DFT results

[DFT (LDA)] tetragonal MnTa2(0 0 1) surface (I4/mmm, no. 139), film thickness 19.3 Å: work function = 4.6 eV
[DFT (r2SCAN)] orthorhombic AlSc5N6(0 1 0) surface (Cmmm, no. 65), film thickness 19.8 Å: mean nearest-neighbor separation = 2.147 Å, slab thickness d between the centres of the outermost atoms = 17.68 Å, minimum atomic pair distance r_min = 2.014 Å
[SG4] A15 Cr3Ge, Al substitutional on Cr (Al_Cr), sublattice concentration 1/24: mean density of states in a window of roughly ±0.4 eV centred on EF = 0.770 states/eV per atom
[r2SCAN+D3(BJ)] orthorhombic GeAs2 (Pbam, no. 55): V/N = 24 Å³ per atom
[vdW-DF2] LaRhGe2 (Cmcm), (001) surface, 4.3 Å film: mean density of states in a window of roughly ±0.2 eV centred on EF = 0.887 states/eV per atom
[hybrid DFT (HSE06)] Zn2RuHf3, film with its surfaces parallel to the (110) planes, about 9 Å thick, with osmium in place of the outermost ruthenium: work function = 4.4 eV
[DFT (PBEsol)] orthorhombic PbBa2F6(0 0 1) surface (Immm, no. 71), film thickness 12.8 Å: E_vac − E_CBM = 0.6 eV
[DFT (PBEsol)] hexagonal SnAl5Ba5 (P-6m2, no. 187), Hg substitutional on Al (Hg_Al) (4-fold site), sublattice concentration 1/20: substitution energy E_sub = -0.2 eV
[DFT (r2SCAN)] cubic Zr7Te (Fm-3m, no. 225), Cl substitutional on Te (Cl_Te), sublattice concentration 1/4: length of lattice vector a = 9.010 Å, mean dopant–neighbour distance over the 12 closest atoms = 3.363 Å, ΔV/V (per-atom volumes) = 1.154 %
[r2SCAN+rVV10] orthorhombic CuAu (Pmma, no. 51), neutral Au-on-Cu antisite defect (Au_Cu), 32-atom simulation cell: mean density of states in a window of roughly ±0.4 eV centred on EF = 0.271 states/eV per atom
[rSCAN] Mg3VO4 (P2/c): maximum spin magnetic moment on a single atom = 2.518 Bohr magnetons
[vdW-DF-cx] hexagonal Sn3NiIr2Sc3 (P-62m, no. 189) (remark: doubtful): mean density of states in a window of roughly ±0.4 eV centred on EF = 0.319 states/eV per atom
[rev-vdW-DF2] orthorhombic CdUO4 (Cmmm, no. 65), neutral interstitial O (O_i), supercell size: 24 atoms, reference: pure elements (remark: doubtful: it includes the strain energy of another functional's geometry): E_f = 0.9 eV
[DFT (PBEsol)] cubic RuTa3(1 1 0) surface (Fm-3m, no. 225), film thickness 4.5 Å: surface formation energy = 2.7 J m⁻²
[HSE03] Te2As2Se (R-3m), sheet, 1 layer: valence band maximum below the vacuum level = 5.1 eV
[r2SCAN+SOC] Pt2AuZn (P4/mmm): mean density of states in a window of roughly ±0.4 eV centred on EF = 0.411 states/eV per atom
[r2SCAN+D3(BJ)] orthorhombic V5Ti (Cmmm, no. 65): V/N = 14 Å³ per atom
[DFT (PBEsol)] orthorhombic Al2In3P2As3(1 0 0) surface (Imm2, no. 44), film thickness 8.2 Å: valence band maximum below the vacuum level = 5.2 eV
[r2SCAN+D3(BJ)-ATM] Ga2Te5 (C2/m), neutral Te vacancy (4-fold site), 35-atom cell, Te-rich: E_f = 1.6 eV
[DFT (r2SCAN)] tetragonal Zn4CuMg5 (P4/mmm, no. 123), neutral Mg monovacancy (V_Mg) (site 3 of 3), supercell size: 40 atoms, reference: pure elements: E_f = 0.9 eV
[hybrid DFT (HSE06)] monoclinic Ga2AgS3I (Cm, no. 8), P substitutional on S (P_S) (next to 2 Ag and 2 Ga), sublattice concentration 1/15: theoretical largest gap near EF = 1.031 eV, theoretical E_LUMO − E_HOMO = 1.031 eV, M_tot per cell = 1 Bohr magnetons, maximum spin magnetic moment on a single atom = 0.359 Bohr magnetons
[AM05] cubic antiperovskite Ca3GeO, Zr substitutional on Ca (Zr_Ca), sublattice concentration 1/21 (remark: doubtful: the moment doesn't fit the electron count, so bands are partly filled on this k-mesh): theoretical E_LUMO − E_HOMO = 0.000 eV
[MS2] CdHg5S2Se2Te2 (C2) (remark: doubtful: it includes the strain energy of another functional's geometry): mixing energy relative to Cd3SSeTe and Hg3SSeTe in the Imm2 structure = -10.06 meV atom⁻¹
[DFT (PBEsol)] rhombohedral NiGeO3(11-20) surface (R-3, no. 148), film thickness 9.9 Å: surface formation energy = 1.5 J m⁻²
[OFR2] Hf2Se3 (P21/m): theoretical energy gap = 0.0 eV
[BEEF-vdW] monoclinic Sc5SiS5(1 0 0) surface (C2/m, no. 12), film thickness 11.0 Å (remark: doubtful: it includes the strain energy of another functional's geometry): surface formation energy = 1.4 J m⁻²
[hybrid DFT (HSE06)] LaCu2GaGe (I4mm), neutral Cu vacancy, 25-atom cell, from the pure elements (remark: doubtful: it includes the strain energy of another functional's geometry): E_f = 1.1 eV
[DFT (LDA)] orthorhombic ZnCd3S2Se2 (Amm2, no. 38): theoretical E_LUMO − E_HOMO = 0.000 eV
[hybrid DFT (HSE06)] tetragonal TiBaO3, W substitutional on Ti (W_Ti), sublattice concentration 1/8 (remark: doubtful: it includes the strain energy of another functional's geometry): substitution energy E_sub = 4.7 eV
[DFT (r2SCAN)] Mg5Hf3 (P4/mmm), (110) surface, 6.6 Å film: surface formation energy = 1.3 J m⁻²
[WC] TaMn2Ge (P4/mmm): mean density of states in a window of roughly ±0.4 eV centred on EF = 0.820 states/eV per atom, spin polarisation of the electronic states near the Fermi level = -45.09 %, maximum spin magnetic moment on a single atom = 0.511 Bohr magnetons
[DFT (r2SCAN)] orthorhombic ZnBeSe2 (Pna21, no. 33), Bi substitutional on Se (Bi_Se) (site 1 of 2), sublattice concentration 1/16: substitution energy E_sub = 3.7 eV